1. F adatom on Ag(100): r2SCAN+rVV10 distance to the nearest Ag atom (at the easiest hop's saddle) 2.19 Å, height above the clean surface's outermost atom (at the easiest hop's saddle) 1.61 Å, Bader charge (at the easiest hop's saddle) -0.73 e, magnitude of its Hirshfeld spin moment (at the easiest hop's saddle) 0.00 μB